Simulation summary

crystal	space group	functional	V/N [Å³ per atom]
C6H12Cl2HgN4Te3	#2	rVV10	14
Cu5Al2Ni	#47	PET-OMat-S (machine-learned potential)	12